aqueous oxidation of the Si-B bond of SiH2(OH)-BH3⁻ (a cluster model of boron-doped silicon) by ClO⁻, one-step oxidation, [etchant] = 1 M, 3 extra explicit H2O; PBE0-D3(BJ)/SMD//B3LYP-D4 (remark: this method missed its lab check; the change with temperature is unreliable; continuum solvation is poor at so high a charge; only the oxidant's O transfer was searched, and its Cl transfer may be much faster); lg(k/s⁻¹) per bond from Eyring theory at 80 °C and c(etchant) = 1 mol/L: 0.1
the aqueous cleavage of the Si-O bond of Si(OSiH3)3-OSiH3 (a cluster model of SiO2) by HF with HCl, 3 further explicit waters, etchant at 1 mol/L, its parts already together, associative path; LC-ωPBE-D3(BJ)/SMD//B3LYP-D4 (remark: this method missed its lab check; the change with temperature is unreliable); log10 of the per-bond transition state theory rate in s⁻¹ at 80 °C with 1 M preformed etchant complex: 0.2
aqueous cleavage of the Si-O bond of SiF2-O in the ring SiF2O(SiH2O) (a cluster model of strained SiO2) by F⁻, 3 additional explicit water molecules, 1 M etchant, associative mechanism; DLPNO-CCSD(T)/CBS//B3LYP-D4 plus ωB97M-V/SMD solvation (remark: this method missed its lab check; the change with temperature is unreliable; rough, as its top isn't a saddle); lg(k/s⁻¹) per bond from Eyring theory at 80 °C and c(etchant) = 1 mol/L: 6.0
the aqueous cleavage of the Ge-O bond of Ge(OH)3-OH by OH⁻, 3 further explicit waters, etchant at 1 mol/L, associative path; LC-ωPBE-D3(BJ)/SMD//B3LYP-D4 (remark: this method missed its lab check; the change with temperature is unreliable); lg(k/s⁻¹) per bond from Eyring theory at 80 °C and c(etchant) = 1 mol/L: 5.9
acid hydrolysis of the Si-O bond of Si(C$_6$H$_5$)(OH)$_2$-OSiH$_3$ by H$_3$O⁺ in water (cluster model of a low-k film or silane monolayer), 3 additional explicit water molecules, 1 M etchant, associative mechanism; ωB97M-V/C-PCM//B3LYP-D4 (remark: this method missed its lab check; the change with temperature is unreliable; probably too high, as the hydronium must stay beside the bond); lg(k/s⁻¹) per bond from Eyring theory at 80 °C and c(etchant) = 1 mol/L: -1.0; lg(k/s⁻¹) per bond from Eyring theory at 160 °C and c(etchant) = 1 mol/L: -0.3
hydrolysis of the Si–Ge bond in the SiGe cluster model Si(GeH$_3$)(SiH$_3$)(OH)-GeH$_3$ by H2O in aqueous solution, neat H₂O, direct path not via an adduct, 3 added explicit H₂O; r2SCAN-D4/SMD//B3LYP-D4 (remark: this method missed its lab check; the change with temperature is unreliable; ωB97M-V's barriers for Ge and SiGe are far above those from measured etch rates); log10 k (Eyring, per bond, k in s⁻¹, 80 °C, pure water): 0.0; log10 k (Eyring, per bond, k in s⁻¹, 160 °C, pure water): 0.7
Si-C bond rupture in the SiF$_3$-CH$_2$F model cluster by HF$_2$⁻(aq), representing a pristine or plasma-processed low-k film, 3 additional explicit water molecules, 1 M etchant, associative mechanism; DLPNO-CCSD(T)/CBS//B3LYP-D4 plus ωB97M-V/SMD solvation (remark: this method missed its lab check; the change with temperature is unreliable); lg(k/s⁻¹) per bond from Eyring theory at 80 °C and c(etchant) = 1 mol/L: -2.8
aqueous cleavage of the Si-Ge bond of SiH-Ge at a corner of a ten-atom cage cut from silicon and capped with H, as on a (111) face, with Si elsewhere (a cluster model of SiGe) by HF2⁻, 3 additional explicit water molecules, 1 M etchant, associative mechanism; ωB97M-V/C-PCM//B3LYP-D4 (remark: this method missed its lab check; the change with temperature is unreliable; rough, as its top isn't a saddle; ωB97M-V's barriers for Ge and SiGe are far above those from measured etch rates); lg(k/s⁻¹) per bond from Eyring theory at 80 °C and c(etchant) = 1 mol/L: -2.0
the aqueous cleavage of the Si-C bond of Si(OH)3-CH3 (a cluster model of a low-k organosilicate) by water, 2 further explicit waters, in pure water, direct path with no adduct; r2SCAN-D4/SMD//B3LYP-D4 (remark: this method missed its lab check; the change with temperature is unreliable); log10 k (Eyring, per bond, k in s⁻¹, 80 °C, pure water): -17.2; log10 k (Eyring, per bond, k in s⁻¹, 160 °C, pure water): -13.5
aqueous reaction of the H$_2$PO$_4$⁻ ion with B(OH)F-OSi(OH)$_3$ (a model cluster for borosilicate glass) that breaks the B–O bond, 3 additional explicit water molecules, 1 M etchant, associative mechanism; LC-ωPBE-D3(BJ)/SMD//B3LYP-D4 (remark: this method missed its lab check; the change with temperature is unreliable); lg(k/s⁻¹) per bond from Eyring theory at 80 °C and c(etchant) = 1 mol/L: 6.0; lg(k/s⁻¹) per bond from Eyring theory at 160 °C and c(etchant) = 1 mol/L: 7.2
the aqueous oxidation of the Si-Si bond of SiF3-SiH2F (a cluster model of silicon) by HO2⁻, 3 further explicit waters, etchant at 1 mol/L, multistep oxidation; ωB97M-V/C-PCM//B3LYP-D4 (remark: this method missed its lab check; the change with temperature is unreliable); lg(k/s⁻¹) per bond from Eyring theory at 80 °C and c(etchant) = 1 mol/L: 5.8
aqueous-phase rupture of the Si–O linkage by HF in gallium silicate modeled as the cluster SiF$_3$-OGa(OH)$_2$(H$_2$O), 3 additional explicit water molecules, 1 M etchant, associative mechanism; ωB97M-V/C-PCM//B3LYP-D4 (remark: this method missed its lab check; the change with temperature is unreliable; the metal has fewer neighbors than in many solids, so may react far more easily than its film; the metal may hold too few waters; forms with a further bridge, which can be much lower, were left out); lg(k/s⁻¹) per bond from Eyring theory at 80 °C and c(etchant) = 1 mol/L: 7.3
the aqueous cleavage of the Ge-Ge bond of Ge(GeH3)3-GeH3 (a cluster model of germanium) by NH2O⁻, 3 further explicit waters, etchant at 1 mol/L, direct path with no adduct; ωB97M-V/C-PCM//B3LYP-D4 (remark: this method missed its lab check; the change with temperature is unreliable; ωB97M-V's barriers for Ge and SiGe are far above those from measured etch rates); lg(k/s⁻¹) per bond from Eyring theory at 80 °C and c(etchant) = 1 mol/L: -8.6
aqueous cleavage of the Ga-O bond of [Ga(OH)3-OSi(OH)3]⁻ (a cluster model of a silicate of Ga) by H2O2 (keeping its O-O bond), with 3 extra explicit water molecules and 1 M etchant, route where the new group first attaches to the metal; r2SCAN-D4/SMD//B3LYP-D4 (remark: this method missed its lab check; the change with temperature is unreliable; the metal has fewer neighbors than in many solids, so may react far more easily than its film; the metal may hold too few waters; ωB97M-V's barriers on metals are below measured ones; forms with a further bridge, which can be much lower, were left out); lg(k/s⁻¹) per bond from Eyring theory at 80 °C and c(etchant) = 1 mol/L: 5.4
acidic Si-O hydrolysis of Si(OH)$_3$-OTi(OH)$_3$ (Ti silicate cluster) with H$_3$O⁺(aq), 3 additional explicit water molecules, 1 M etchant, associative mechanism; LC-ωPBE-D3(BJ)/SMD//B3LYP-D4 (remark: this method missed its lab check; the change with temperature is unreliable; the metal has fewer neighbors than in many solids, so may react far more easily than its film; the metal may hold too few waters; forms with a further bridge, which can be much lower, were left out); lg(k/s⁻¹) per bond from Eyring theory at 80 °C and c(etchant) = 1 mol/L: 3.8; lg(k/s⁻¹) per bond from Eyring theory at 160 °C and c(etchant) = 1 mol/L: 3.2
cleavage of the Ge–O bond by HCl in water for the GeH(SiH$_3$)$_2$-OH cluster model of SiGe, 1 M pre-complexed etchant, +3 explicit H2O, associative route; r2SCAN-D4/SMD//B3LYP-D4 (remark: this method missed its lab check; the change with temperature is unreliable); log10 of the per-bond transition state theory rate in s⁻¹ at 80 °C with 1 M preformed etchant complex: 8.8
Ge–Ge oxidation in Ge(GeH$_3$)$_2$(OH)–GeH$_3$ (Ge cluster model) by CH3CO3H(aq), one-step oxidation, [etchant] = 1 M, 3 extra explicit H2O; PBE0-D3(BJ)/SMD//B3LYP-D4 (remark: this method missed its lab check; the change with temperature is unreliable; ωB97M-V's barriers for Ge and SiGe are far above those from measured etch rates); lg(k/s⁻¹) per bond from Eyring theory at 80 °C and c(etchant) = 1 mol/L: -4.6
the aqueous cleavage of the Si-O bond of Si(OH)2-O in the ring Si(OH)2O(SiH2O)4 (a cluster model of SiO2) by H3PO4 with H3O⁺, 3 further explicit waters, etchant at 1 mol/L, its parts already together, associative path; r2SCAN-D4/SMD//B3LYP-D4 (remark: this method missed its lab check; the change with temperature is unreliable); log10 of the per-bond transition state theory rate in s⁻¹ at 80 °C with 1 M preformed etchant complex: 1.5; log10 of the per-bond transition state theory rate in s⁻¹ at 160 °C with 1 M preformed etchant complex: 1.4
aqueous cleavage of the Si-N bond of SiCl(OH)2-NHSiH3 (a cluster model of nitride with leftover Cl) by H2PO4⁻, 3 additional explicit water molecules, 1 M etchant, associative mechanism; LC-ωPBE-D3(BJ)/SMD//B3LYP-D4 (remark: this method missed its lab check; the change with temperature is unreliable; ωB97M-V's Si-N barriers are far below those from measured etch rates); lg(k/s⁻¹) per bond from Eyring theory at 80 °C and c(etchant) = 1 mol/L: 7.6; lg(k/s⁻¹) per bond from Eyring theory at 160 °C and c(etchant) = 1 mol/L: 6.6
the aqueous oxidation of the Si-Si bond of SiH(SiH3)2-SiH3 (a cluster model of silicon) by H2O2, 6 further explicit waters, etchant at 1 mol/L, multistep oxidation; r2SCAN-D4/SMD//B3LYP-D4 (remark: this method missed its lab check; the change with temperature is unreliable); lg(k/s⁻¹) per bond from Eyring theory at 80 °C and c(etchant) = 1 mol/L: -0.8
cleavage of the Si–C bond in Si(CH$_3$)(OH)$_2$-CH$_3$, a molecular model of low-k organosilicate glass, by the OH⁻ ion in water, 3 additional explicit water molecules, 1 M etchant, associative mechanism; r2SCAN-D4/SMD//B3LYP-D4 (remark: this method missed its lab check; the change with temperature is unreliable; B3LYP-D4 and ωB97M-V disagree, so the saddle may be misplaced); lg(k/s⁻¹) per bond from Eyring theory at 80 °C and c(etchant) = 1 mol/L: -8.2
Si–C cleavage reaction of Si(OH)$_3$-CH$_2$Si(OH)$_3$ (a cluster modeling SiC or SiCO) with HF in water, 3 additional explicit water molecules, 1 M etchant, associative mechanism; PBE0-D3(BJ)/SMD//B3LYP-D4 (remark: this method missed its lab check; the change with temperature is unreliable); lg(k/s⁻¹) per bond from Eyring theory at 80 °C and c(etchant) = 1 mol/L: -9.8
wet chemical oxidation of the Ge-Si bond in SiGe (cluster model GeH$_2$(OH)-SiH$_3$) by ClO⁻ in water, reactants plus 3 explicit H2O, etchant conc. 1 M, multistep oxidative route; ωB97M-V/C-PCM//B3LYP-D4 (remark: this method missed its lab check; the change with temperature is unreliable; only the oxidant's O transfer was searched, and its Cl transfer may be much faster; ωB97M-V's barriers for Ge and SiGe are far above those from measured etch rates); lg(k/s⁻¹) per bond from Eyring theory at 80 °C and c(etchant) = 1 mol/L: 5.6
aqueous-phase scission of the Si-C linkage by F⁻ in the Si(OH)$_3$-CH$_3$ cluster representing a low-κ organosilicate dielectric, microsolvated with 1 extra H2O, 1 mol·L⁻¹ etchant, associative (via adduct); PBE0-D3(BJ)/SMD//B3LYP-D4 (remark: this method missed its lab check; the change with temperature is unreliable; B3LYP-D4 and ωB97M-V disagree, so the saddle may be misplaced; with so few waters the barrier may be far off); lg(k/s⁻¹) per bond from Eyring theory at 80 °C and c(etchant) = 1 mol/L: -7.8